| compound | symmetry | case | theory | result |
|---|---|---|---|---|
| TaNbC | P3m1 | - | DFT (PBE) | lattice parameter along the a axis 3.128 Å; c-axis length 4.972 Å; ρ 11.27 g/cm³; average nearest-neighbor distance ⟨d_NN⟩ 2.195 Å; Nb–neighbour distance averaged over the 3 closest atoms 2.198 Å |
| BiSbSTe₂ | - | ultrathin sheet, two monolayers in the same orientation, tellurium above tellurium | r2SCAN+D3(BJ) | lattice parameter along the a axis 4.195 Å; average nearest-neighbor distance ⟨d_NN⟩ 2.926 Å; thickness between the outermost atoms 17.24 Å; distance between the centres of the two layers 10.04 Å |
| hafnium disulphide | - | ultrathin sheet, bilayer, 0° twist, S atop Hf | PBE+D3(BJ) | lattice parameter along the a axis 3.607 Å; average nearest-neighbor distance ⟨d_NN⟩ 2.539 Å; thickness between the outermost atoms 8.837 Å; distance between the centres of the two layers 5.931 Å |
| In₂BiSbS₄ | C2/m | - | DFT (PBEsol) | lattice parameter along the a axis 13.87 Å; unit-cell edge length b 4.033 Å; c-axis length 6.983 Å; ρ 5.937 g/cm³; average nearest-neighbor distance ⟨d_NN⟩ 2.835 Å; interaxial angle β in the conventional cell 99.62 deg |
| Ga₄P₂AsSb | Cm | - | DFT (PBEsol) | lattice parameter along the a axis 13.29 Å; unit-cell edge length b 4.002 Å; c-axis length 6.932 Å; ρ 4.916 g/cm³; average nearest-neighbor distance ⟨d_NN⟩ 2.401 Å; interaxial angle β in the conventional cell 100.0 deg |
| silicon ditelluride | - | ultrathin sheet | PBE+D3(BJ) | lattice parameter along the a axis 3.748 Å; average nearest-neighbor distance ⟨d_NN⟩ 2.709 Å; thickness between the outermost atoms 3.258 Å |
| ordered PtGe₀.₅Si₀.₅ | Pmc2₁ | - | DFT (PBE) | lattice parameter along the a axis 3.683 Å; unit-cell edge length b 6.092 Å; c-axis length 5.741 Å; ρ 12.65 g/cm³; average nearest-neighbor distance ⟨d_NN⟩ 2.449 Å; Pt–neighbour distance averaged over the 10 closest atoms 2.736 Å |
| carbon | - | ultrathin sheet, two monolayers in the same orientation, carbon above carbon | rev-vdW-DF2 | lattice parameter along the a axis 2.465 Å; average nearest-neighbor distance ⟨d_NN⟩ 1.423 Å; thickness between the outermost atoms 3.578 Å; distance between the centres of the two layers 3.578 Å |